Calculated properties

Ga5As4Sb(100) slab (I-4m2), 6.1 Å film
functional: PBEsol
surface energy: 0.7 J/m²

ScPdGa(11-20) slab (P-6m2), 6.5 Å film
functional: r2SCAN+SOC
remark: doubtful: it includes the strain energy of another functional's geometry
surface energy: 1.7 J/m²

In3PAs2 (Imm2), (100) surface, 6.4 Å film
functional: LDA
remark: doubtful: it includes the strain energy of another functional's geometry
surface energy: 0.7 J/m²

Ba4Sr3Ca2(010) slab (C2/m), 10.0 Å film
functional: HSE06
remark: doubtful: it includes the strain energy of another functional's geometry
surface energy: 0.3 J/m²